VFe4Pt5 in P4/mmm, (110) surface, 7.6 Å film
functional: r2SCAN meta-GGA
work function: 4.8 eV